Task: estimate the HSEsol result for the intermetallic TiMo3 (010) surface in Cmmm (film 6.7 angstroms in thickness).
Answer: vacuum work function 4.81 eV

Task: estimate the HSE result for the intermetallic Sr2Au3Ag (010) surface in Cm (film 9.4 angstroms in thickness).
Answer: vacuum work function 3.29 eV

Task: estimate the BEEF-vdW result for the intermetallic Ti3Ru (110) surface in Fm-3m (film 8.8 angstroms in thickness) (remark: doubtful).
Answer: vacuum work function 4.29 eV

Task: estimate the r²SCAN result for the (100) surface of PdNiAu6 in I4/mmm (4.0 Å film) (remark: doubtful).
Answer: vacuum work function 5.30 eV